DFT-PBE gives NiPt2Fe (P4/mmm) an enthalpy of formation of -0.17 eV atom⁻¹.
DFT-PBE gives KLaZr2O6 (P4/mmm) an enthalpy of formation of -3.21 eV atom⁻¹.
DFT (r2SCAN) predicts that a two-dimensional crystal of PbZrPBr (remark: doubtful: it includes the strain energy of another functional's geometry) has an enthalpy of formation of -0.84 eV atom⁻¹.
PET-OMAD-S (machine-learned potential) predicts that CdMgNa4 (I422) has an enthalpy of formation of 0.02 eV atom⁻¹.
DFT (LDA) gives BN (Fmm2) an enthalpy of formation of -1.51 eV atom⁻¹. In the lab, BN (phase not stated) shows a formation enthalpy of -60.1 kcal/mol (298 K, mean of calorimetric and equilibrium measurements).
AM05 gives Ga4PAs3 (Pmm2) an enthalpy of formation of -0.35 eV atom⁻¹.
SevenNet-l3i5 (machine-learned potential) predicts that SrZrPd4Si4 (P4mm) has an enthalpy of formation of -0.71 eV atom⁻¹.
DFT-PBEsol gives SnCsI2Br (Imma) (ordered variant in C2/m) an enthalpy of formation of -1.20 eV atom⁻¹.
SCAN predicts that Cd2SSe (I2_12_12_1) (remark: doubtful: it includes the strain energy of another functional's geometry) has an enthalpy of formation of -0.73 eV atom⁻¹.
DFT-PBE predicts that Sr4As2O (I4/mmm) (remark: doubtful: it includes the strain energy of another functional's geometry) has an enthalpy of formation of -1.59 eV atom⁻¹.
SevenNet-l3i5 (machine-learned potential) predicts that Sn3HfO8 (I-42m) has an enthalpy of formation of -1.99 eV atom⁻¹.
PBE+D3(BJ) predicts that WMo3S6Se2 (P3m1) has an enthalpy of formation of -0.92 eV atom⁻¹.